* F6GaInKNa (F-43m): hybrid DFT (HSE06) (remark: doubtful: it includes the strain energy of another functional's geometry) mixing energy relative to NaIn2GaF6 and NaK2GaF6 in the Fm-3m structure 1.118 meV per atom